First-principles data

Q: What does HSE06 give for MgMnTeO6 (space group P312) (at 2 GPa) (remark: not the ground state)?
A: The maximum site-projected spin moment is 2.898 Bohr magnetons.